Relaxed structures from a DFT study of interstitial O near the interface of Al2O3 on Ga-terminated GaAs(001)

They can include metastable forms and reference structures, such as a clean host or a free molecule. Learned potentials proposed many of the starting structures, and made any amorphous part.

A periodic cell (Al56As48Ga56H2O96, charge +1, net moment 1 μB), relaxed in HSE06:
258
Lattice="11.3358 0 0 0 11.3358 0 -0.0466 0.1965 31.2178" pbc="T T T"
Ga 8.684 8.688 0.136
Ga 8.18 2.731 0.232
O 1.75 4.066 0.237
Ga 2.581 8.807 0.21
Ga 5.815 5.486 0.304
Ga 0.151 11.244 0.306
Ga 5.279 0.448 0.466
Ga 2.883 2.886 0.964
As 9.869 4.267 1.321
As 1.271 7.137 1.461
As 7.088 7.251 1.462
As 4.12 10.026 1.685
As 9.915 10.036 1.729
As 6.986 1.431 1.845
As 1.364 1.314 1.914
As 4.39 4.425 1.945
Ga 8.542 5.73 2.821
Ga 11.239 2.954 2.962
Ga 2.708 5.827 3.014
Ga 11.316 8.519 3.043
Ga 5.62 8.573 2.982
Ga 8.464 11.353 3.175
Ga 5.733 2.937 3.296
Ga 2.811 11.31 3.28
As 1.322 4.351 4.438
As 7.272 4.384 4.439
As 9.854 7.112 4.424
As 9.882 1.529 4.478
As 4.182 7.189 4.456
As 7.007 9.929 4.509
As 4.228 1.479 4.59
As 1.357 9.888 4.581
Ga 5.753 5.751 5.714
Ga 11.278 0.067 5.895
Ga 2.704 2.898 5.881
Ga 8.518 2.914 5.942
Ga 11.251 5.743 5.902
Ga 8.434 8.504 5.905
Ga 2.801 8.529 5.997
Ga 5.636 11.368 5.966
As 4.481 4.138 7.04
As 7.1 1.455 7.328
As 6.978 7.138 7.339
As 9.835 9.995 7.298
As 1.327 1.49 7.35
As 9.867 4.344 7.373
As 1.26 7.205 7.366
As 4.182 9.995 7.384
O 4.005 5.502 8.015
Ga 5.675 2.832 8.734
Ga 2.754 0.08 8.79
Ga 11.248 2.905 8.78
Ga 8.407 5.743 8.771
Ga 5.569 8.56 8.8
Ga 11.222 8.639 8.774
Ga 8.474 11.386 8.759
Ga 2.58 6.011 9.004
As 4.186 1.511 10.17
As 9.827 1.495 10.209
As 1.313 4.326 10.187
As 6.965 4.348 10.192
As 9.807 7.193 10.174
As 1.324 10.029 10.237
As 7.023 10.011 10.161
As 4.119 7.332 10.353
Ga 5.626 0.1 11.59
Ga 2.749 2.926 11.581
Ga 8.368 2.894 11.627
Ga 5.562 5.815 11.628
Ga 11.252 5.78 11.57
Ga 8.409 8.611 11.618
Ga 11.261 0.121 11.669
Ga 2.735 8.703 11.794
As 9.856 4.333 12.934
As 4.124 4.365 12.965
As 6.958 7.266 13.05
As 6.972 1.479 13.1
As 1.36 1.557 13.059
As 1.288 7.152 13.063
As 9.85 9.992 13.051
As 4.246 10.116 13.097
Ga 8.461 5.781 14.271
Ga 5.465 2.963 14.424
Ga 2.866 0.216 14.496
Ga 11.26 3.011 14.452
Ga 2.747 5.728 14.466
Ga 11.27 8.602 14.523
Ga 8.412 11.329 14.506
Ga 5.533 8.639 14.613
As 6.965 4.46 15.59
As 9.86 1.505 15.793
As 9.81 7.061 15.843
As 1.564 9.971 15.781
As 3.984 7.227 15.89
As 4.104 1.684 16.029
As 1.34 4.332 15.969
As 7.072 9.971 16.095
Ga 8.21 2.907 16.907
Ga 0.209 0.207 16.994
Ga 5.594 5.846 17.066
Ga 5.809 0.415 17.251
Ga 0.146 5.996 17.346
Ga 8.181 8.033 17.37
Ga 2.361 2.738 17.637
Ga 2.612 8.618 17.751
O 6.995 1.788 17.891
O 0.88 7.702 17.915
H 4.982 4.773 18.035
O 6.637 7.177 17.963
O 1.28 1.242 18.194
O 11.162 10.418 18.436
O 8.701 3.703 18.463
O 4.295 8.405 18.647
O 4.785 11.247 18.705
Al 11.075 8.716 18.826
O 11.244 5.09 18.93
O 9.403 8.02 18.868
O 2.816 3.9 19.015
O 2.32 9.992 19.225
Al 7.535 2.44 19.513
Al 5.794 7.624 19.564
Al 1.109 11.296 19.573
Al 10.02 3.883 19.691
Al 4.035 9.761 19.807
Al 5.199 0.801 20.131
O 6.375 3.786 20.076
Al 4.372 4.055 20.102
Al 1.369 4.765 20.141
O 4.904 6.055 20.224
O 6.911 0.766 20.322
O 9.127 2.31 20.31
O 1.875 6.608 20.292
O 0.334 3.178 20.35
O 7.326 6.912 20.404
O 6.061 9.319 20.431
Al 8.864 7.691 20.595
O 11.301 8.604 20.593
O 4.34 2.243 20.705
Al 7.221 5.201 20.812
O 10.892 11.28 20.779
O 9.032 4.921 20.862
O 1.849 0.893 21
Al 3.456 6.694 21.057
O 8.724 9.371 21.113
O 3.849 8.441 21.162
Al 7.322 10.508 21.207
O 4.268 11.027 21.191
O 3.068 4.663 21.287
Al 9.734 1.129 21.355
Al 0.562 7.08 21.415
O 0.292 5.302 21.645
Al 10.387 9.805 21.601
Al 0.891 2.215 21.668
Al 3.373 1.198 21.838
O 9.88 7.141 22.05
O 8.565 0.24 22.222
Al 5.024 9.266 22.265
Al 9.981 5.268 22.395
O 6.751 5.202 22.525
O 10.764 1.85 22.616
O 2.169 2.73 22.814
O 6.47 10.325 22.841
O 3.546 6.559 22.921
Al 2.983 4.477 23.042
O 1.05 7.685 23.017
O 6.044 7.869 23.037
O 6.675 2.107 23.263
O 9.02 3.855 23.31
Al 5.389 6.184 23.333
O 10.747 9.684 23.328
O 3.987 0.851 23.464
Al 7.229 3.792 23.507
O 4.63 4.377 23.623
O 3.726 9.401 23.603
Al 7.663 0.342 23.756
Al 10.65 7.62 23.829
Al 2.643 7.922 23.801
Al 9.839 2.458 23.999
O 10.635 5.825 24.019
Al 7.146 8.852 24.092
O 1.492 0.675 24.271
Al 5.341 1.612 24.278
Al 0.384 10.655 24.473
Al 3.083 10.89 24.457
Al 1.539 2.557 24.61
O 2.024 4.43 24.555
O 8.249 10.183 24.564
O 8.78 7.807 24.679
O 8.765 1.388 24.832
O 11.162 3.078 24.949
O 1.767 9.676 25.008
O 5.311 6.279 25.083
O 6.428 0.49 25.206
O 6.823 4.206 25.153
Al 5.017 4.451 25.412
Al 10.881 4.798 25.386
O 4.685 2.644 25.515
O 2.322 7.175 25.469
Al 9.485 9.378 25.5
O 11.023 8.167 25.568
O 6.124 8.946 25.621
O 10.613 10.77 25.823
O 3.996 11.387 25.931
Al 2.25 5.453 26.008
Al 1.335 8.456 26.229
O 9.404 5.122 26.32
Al 5.869 7.325 26.344
Al 7.798 1.143 26.411
O 2.033 2.287 26.367
Al 5.657 10.515 26.362
Al 8.976 7.088 26.494
Al 3.71 1.721 26.595
O 3.758 4.863 26.639
Al 7.618 4.563 26.704
O 0.632 5.224 26.725
O 7.355 6.495 26.814
O 7.933 2.772 27.028
O 8.886 8.898 27.093
O 4.623 7.226 27.582
Al 10.545 11.075 27.551
O 6.688 11.483 27.601
O 2.096 9.009 27.744
O 9.08 0.671 27.79
Al 0.871 2.284 27.768
O 6.058 4.52 27.78
O 4.84 9.828 27.836
O 0.704 0.543 28.018
O 10.686 3.15 27.98
O 9.963 6.904 27.983
Al 10.423 5.162 28.073
O 4.361 1.667 28.207
Al 4.521 5.53 28.251
Al 9.025 2.648 28.412
Al 3.754 8.532 28.378
O 11.022 9.686 28.499
O 8.638 4.503 28.726
Al 9.675 8.533 28.748
Al 4.848 11.307 28.751
Al 1.436 10.344 28.903
O 1.873 2.817 29.111
O 3.065 5.348 29.124
Al 7.708 11.444 29.197
Al 6.964 4.85 29.267
O 3.038 11.277 29.274
Al 3.149 1.699 29.52
O 0.129 5.335 29.554
O 5.706 6.024 29.717
O 8.44 9.834 29.702
Al 1.734 4.553 29.78
O 8.306 1.837 29.86
O 3.519 8.46 30.052
O 6.024 11.436 30.066
H 10.784 0.964 30.404
O 9.804 7.714 30.452
O 1.19 10.137 30.69
O 6.925 4.215 30.904
O 3.949 1.945 31.046
Ga 10.887 6.252 31.097

A periodic cell (Al56As48Ga56H2O96, charge -1, net moment 1 μB), relaxed in HSE06:
258
Lattice="11.3358 0 0 0 11.3358 0 -0.0466 0.1965 31.2178" pbc="T T T"
Ga 8.675 8.687 0.147
O 1.725 4.036 0.227
Ga 2.568 8.816 0.218
Ga 8.169 2.741 0.253
Ga 5.797 5.494 0.31
Ga 0.138 11.251 0.323
Ga 5.274 0.483 0.481
Ga 2.863 2.875 0.981
As 9.816 4.279 1.379
As 1.24 7.145 1.436
As 7.086 7.248 1.455
As 9.896 10.049 1.741
As 4.11 10.056 1.667
As 1.341 1.305 1.946
As 6.966 1.472 1.878
As 4.369 4.427 1.934
Ga 8.423 5.691 2.933
Ga 5.635 8.61 2.941
Ga 11.218 2.955 3.011
Ga 2.667 5.828 2.983
Ga 11.311 8.518 3.058
Ga 8.443 0.036 3.204
Ga 2.816 11.296 3.317
Ga 5.73 3.012 3.355
As 4.14 7.252 4.306
As 9.831 7.112 4.401
As 9.838 1.555 4.522
As 1.325 4.355 4.451
As 6.985 9.948 4.527
As 4.211 1.513 4.572
As 7.069 4.518 4.636
As 1.345 9.877 4.616
Ga 2.715 2.894 5.921
Ga 11.207 5.738 5.888
Ga 8.475 8.538 5.893
Ga 5.643 0.128 5.973
Ga 11.264 0.074 5.954
Ga 8.44 2.989 5.972
Ga 5.327 6.033 6.163
Ga 3.035 8.351 6.241
As 4.175 4.214 7.334
As 1.171 7.185 7.348
O 4.15 7.173 7.303
As 9.818 10.018 7.336
As 1.306 1.51 7.373
As 7.065 1.531 7.377
As 9.879 4.329 7.392
As 7.127 7.171 7.372
As 4.188 10.163 7.396
Ga 2.979 5.987 8.536
Ga 5.444 8.45 8.63
Ga 2.745 0.147 8.826
Ga 8.421 0.069 8.802
Ga 5.591 2.885 8.795
Ga 11.292 2.955 8.838
Ga 8.469 5.741 8.808
Ga 11.199 8.62 8.807
As 1.444 4.44 10.068
As 6.963 9.961 10.118
As 9.849 1.491 10.21
As 6.999 4.34 10.217
As 9.823 7.188 10.241
As 1.346 10.006 10.232
As 4.182 1.514 10.251
As 4.166 7.207 10.313
Ga 2.707 2.98 11.549
Ga -0.004 5.744 11.525
Ga 8.395 2.871 11.629
Ga 8.381 8.64 11.6
Ga 5.652 11.392 11.585
Ga 11.276 0.105 11.656
Ga 5.607 5.789 11.659
Ga 2.752 8.609 11.726
As 9.894 4.325 12.918
As 1.372 1.555 13.049
As 4.133 4.346 12.978
As 6.98 1.458 13.106
As 1.304 7.127 13.073
As 6.983 7.264 13.075
As 9.859 9.98 13.051
As 4.249 10.053 13.07
Ga 8.492 5.766 14.247
Ga 2.874 0.185 14.44
Ga 5.476 2.942 14.409
Ga 11.263 2.988 14.434
Ga 2.765 5.711 14.457
Ga 11.286 8.596 14.501
Ga 8.427 11.323 14.491
Ga 5.532 8.613 14.608
As 6.988 4.443 15.582
As 9.863 1.495 15.806
As 9.827 7.05 15.84
As 1.572 9.974 15.781
As 3.996 7.189 15.918
As 4.111 1.652 16.012
As 1.345 4.315 15.964
As 7.082 9.961 16.09
Ga 8.213 2.891 16.899
Ga 0.217 0.199 16.979
Ga 5.622 5.818 17.057
Ga 5.81 0.397 17.232
Ga 0.156 5.981 17.327
Ga 8.197 8.034 17.347
Ga 2.373 2.728 17.605
Ga 2.649 8.574 17.67
O 6.986 1.781 17.905
O 0.905 7.681 17.915
O 6.663 7.165 17.966
H 5.034 4.75 18.07
O 1.284 1.241 18.195
O 11.164 10.415 18.439
O 8.7 3.686 18.47
O 4.313 8.395 18.662
O 4.797 11.216 18.703
Al 11.107 8.708 18.809
O 11.248 5.083 18.932
O 9.427 8.02 18.865
O 2.815 3.886 19.015
O 2.315 9.985 19.224
Al 7.546 2.443 19.506
Al 5.815 7.625 19.547
Al 1.121 11.294 19.55
Al 10.023 3.88 19.688
Al 4.008 9.75 19.794
Al 5.217 0.779 20.113
O 6.385 3.781 20.094
Al 4.384 4.043 20.077
Al 1.377 4.751 20.121
O 4.934 6.064 20.235
O 6.925 0.75 20.331
O 9.128 2.312 20.328
O 1.891 6.59 20.29
O 0.334 3.172 20.358
O 7.347 6.917 20.408
O 6.074 9.303 20.465
Al 8.885 7.696 20.578
O -0.017 8.595 20.587
O 4.356 2.224 20.686
Al 7.222 5.208 20.811
O 10.902 11.283 20.784
O 9.038 4.92 20.866
O 1.858 0.887 21.002
Al 3.474 6.69 21.045
O 8.742 9.373 21.114
O 3.829 8.443 21.173
Al 7.335 10.502 21.213
O 4.281 11.014 21.19
O 3.1 4.655 21.282
Al 9.74 1.125 21.359
Al 0.581 7.074 21.404
O 0.305 5.299 21.647
Al 10.41 9.798 21.587
Al 0.899 2.207 21.667
Al 3.391 1.185 21.817
O 9.891 7.144 22.048
O 8.571 0.242 22.234
Al 5.032 9.27 22.241
Al 9.991 5.271 22.387
O 6.758 5.21 22.531
O 10.771 1.845 22.623
O 2.167 2.74 22.814
O 3.553 6.552 22.919
O 6.478 10.326 22.852
Al 2.993 4.479 23.034
O 1.06 7.686 23.01
O 6.042 7.873 23.044
O 6.679 2.115 23.268
O 9.026 3.859 23.315
Al 5.394 6.186 23.333
O 10.753 9.684 23.321
O 3.99 0.86 23.457
Al 7.234 3.8 23.51
O 4.636 4.375 23.631
O 3.734 9.407 23.601
Al 7.663 0.346 23.759
Al 10.658 7.625 23.815
Al 2.655 7.924 23.784
Al 9.841 2.459 23.998
O 10.638 5.831 24.017
Al 7.138 8.865 24.092
O 1.494 0.681 24.266
Al 5.341 1.623 24.276
Al 3.086 10.896 24.447
O 2.027 4.438 24.549
Al 0.385 10.662 24.465
Al 1.539 2.567 24.601
O 8.248 10.19 24.575
O 8.778 7.812 24.679
O 8.766 1.393 24.836
O 11.162 3.084 24.95
O 1.769 9.687 25
O 5.311 6.284 25.085
O 6.425 0.498 25.206
O 6.827 4.215 25.157
Al 5.021 4.456 25.42
Al 10.876 4.805 25.383
O 4.686 2.647 25.52
O 2.325 7.184 25.459
Al 9.489 9.379 25.496
O 11.026 8.174 25.557
O 6.119 8.955 25.626
O 10.615 10.773 25.816
O 3.993 11.393 25.926
Al 2.246 5.462 26.002
Al 1.337 8.465 26.217
O 9.399 5.13 26.314
Al 5.864 7.332 26.345
Al 7.798 1.144 26.413
O 2.029 2.291 26.359
Al 5.653 10.525 26.367
Al 8.969 7.096 26.491
Al 3.705 1.724 26.594
O 3.751 4.87 26.636
Al 7.618 4.568 26.714
O 0.629 5.231 26.719
O 7.35 6.506 26.818
O 7.922 2.773 27.028
O 8.886 8.905 27.089
Al 10.539 11.078 27.546
O 4.613 7.237 27.577
O 6.689 11.488 27.601
O 2.089 9.021 27.733
O 9.08 0.68 27.784
Al 0.859 2.291 27.757
O 6.04 4.528 27.768
O 4.832 9.841 27.838
O 0.695 0.551 28.008
O 10.673 3.157 27.972
O 9.961 6.912 27.974
Al 10.41 5.17 28.075
O 4.353 1.673 28.206
Al 4.499 5.541 28.253
Al 9.014 2.65 28.412
Al 3.742 8.544 28.374
O 11.016 9.691 28.494
O 8.612 4.514 28.702
Al 9.666 8.54 28.753
Al 4.833 11.314 28.766
Al 1.426 10.35 28.907
O 1.865 2.83 29.09
O 3.023 5.373 29.101
Al 7.699 11.453 29.208
Al 6.939 4.85 29.265
O 3.022 11.29 29.265
Al 3.134 1.712 29.517
O 0.097 5.328 29.563
O 5.673 6.014 29.711
O 8.433 9.843 29.699
Al 1.711 4.56 29.781
O 8.295 1.845 29.859
O 3.499 8.482 30.043
O 6.017 11.453 30.069
H 10.785 0.97 30.408
O 9.784 7.716 30.441
O 1.178 10.149 30.687
O 6.915 4.221 30.896
O 3.935 1.961 31.034
Ga 10.848 6.244 31.122
